Within DD-PBE0 on HSE06 geometries, S on C's site next to vanadium (V, which isn't a vacancy) on Si's site in 4H-SiC (P63mc) (4H polytype, charge 0, spin 3/2, on the quasi-cubic site of C and the quasi-cubic site of Si, about Cs symmetry, nucleus: V with 4 C at 2.02 to 2.49 Å and 1 S at 2.30 Å, part of the defect and with the most spin) (remark: not checked against measurements; the sign means little, as η is near 1) is found to have a ⁵¹V nuclear quadrupole coupling constant (NQCC) of 7.36 MHz.